At the r²SCAN level, an O atom (bonded to 4 In at 2.12 to 2.38 Å) in amorphous In-Zn oxide (In:Zn = 5:1) (defect-free, quenched sample 6) (remark: such values missed their lab check; a learned potential made the glass) shows a quadrupole coupling C_Q of ¹⁷O of -2.09 MHz and a field-gradient asymmetry η of 0.60.
At the rev-vdW-DF2 level, an isolated O adatom on the clean, W-terminated WC(0001) surface (remark: not checked against measurements) shows an adsorption energy from the free atom (negative if bound) of -7.887 eV.
At the transition-state theory on HSE06-D3(BJ)//r2SCAN+rVV10 level, the reaction O-GeF3* + H2O → O-GeF2(OH)* + HF (co-reactant's ligand exchange; following O-H* + GeF4 → O-GeF3* + HF; the grafted Ge is bonded to one O of the surface) on α-cristobalite SiO2(101) with a single-silanol density of 4.9 nm⁻² (A_cell = 1.63 nm²) (remark: r2SCAN+rVV10 missed its lab check on barriers; a higher saddle may lie on the way; the products lie above the transition state) shows a log10 of the rate constant of crossing the barrier in s⁻¹ (from the adsorbed state, 300 °C) of 9.6 and a log10 of the rate constant of crossing the barrier in s⁻¹ (from the adsorbed state, 400 °C) of 9.9.
At the r2SCAN on HSE06 geometries level, the magnesium-nitrogen pair (Mg_Hf–N_O) in HZO (space group Pc) (polar orthorhombic phase, Hf and Zr in alternate (001) planes, charge +2, spin 1/2, on the O site with 2 Hf and 1 Zr at a mean 2.11 Å, about C1 symmetry, nucleus: Mg with 6 O at 1.93 to 2.33 Å and 1 N at 2.30 Å, part of the defect, 2.3 Å from the atom with the most spin) (remark: the isotropic part lacks core polarization) shows an isotropic ²⁵Mg hyperfine coupling a of 1.24 MHz and an axial ²⁵Mg hyperfine coupling b (A∥ = a + 2b) of 0.17 MHz.